1. Pca2_1 ZrO₂ (001) slab in vacuum (6 cation layers), polar axis c, at +1.5% biaxial strain, with 1 × (OH⁻ added on the positive face and H⁺ added on the negative face) per 27 Å² cell: r²SCAN+rVV10 (remark: not checked against measurements) mean bond length of O bound to 2 cations (at the polarization's positive face) 2.01 Å, mean Bader charge of O bound to 2 cations (at the polarization's positive face) -1.29 e, mean bond length of O bound to 4 cations (at the polarization's positive face) 2.24 Å, mean Bader charge of O bound to 4 cations (at the polarization's positive face) -1.37 e, mean bond length of OH bound to 2 cations (at the polarization's positive face) 2.27 Å, mean Bader charge of OH bound to 2 cations (at the polarization's positive face) -0.72 e
2. a free-standing (211) film of 5 cation layers cut from antipolar orthorhombic (Pbca) HfO2, indexed on a 10.0 × 5.2 × 5.0 Å cell, at -1.5% biaxial strain, bare: r²SCAN+rVV10 (remark: not checked against measurements) mean bond length of O bound to 2 cations (at the surface) 1.98 Å, mean Bader charge of O bound to 2 cations (at the surface) -1.25 e, mean bond length of O bound to 3 cations (at the surface) 2.13 Å, mean Bader charge of O bound to 3 cations (at the surface) -1.33 e, mean bond length of O bound to 4 cations (at the surface) 2.16 Å, mean Bader charge of O bound to 4 cations (at the surface) -1.34 e
3. t-Hf₀.₅Zr₀.₅O₂ (110) slab in vacuum (P42/nmc, 6 cation layers), indexed on a 3.6 × 3.6 × 5.2 Å cell, Hf and Zr in alternate planes, at +3% biaxial strain, bare, held to its symmetry: r²SCAN+rVV10 (remark: not checked against measurements; keeps its phase only while its symmetry is held) mean bond length of O bound to 2 cations (at the surface) 2.07 Å, mean Bader charge of O bound to 2 cations (at the surface) -1.28 e, mean bond length of O bound to 3 cations (at the surface) 2.20 Å, mean Bader charge of O bound to 3 cations (at the surface) -1.35 e
4. anatase TiO₂ (101) (bulk I41/amd, free-standing slab, 4 cation layers), 2×1 cell, with 5 H2O taken up on each face per 39 Å² cell: r²SCAN+rVV10 (remark: not checked against measurements) mean bond length of O bound to 2 cations (at the surface) 1.88 Å, mean Bader charge of O bound to 2 cations (at the surface) -1.14 e, mean bond length of O bound to 3 cations (at the surface) 1.96 Å, mean Bader charge of O bound to 3 cations (at the surface) -1.19 e, mean Bader charge of H2O bound to no cations (at the surface) 0.01 e, mean bond length of H2O bound to 1 cation (at the surface) 2.17 Å